According to RPBE, nitrogen at the Σ17 (530) symmetric grain boundary with tilt axis [001] in body-centred cubic molybdenum (1.15 at/nm² of solute) (remark: the same calculation in r2SCAN missed its lab check) has a minimum segregation energy over all sites, relative to the most stable bulk Mo site (negative if bound) of -1.79 eV.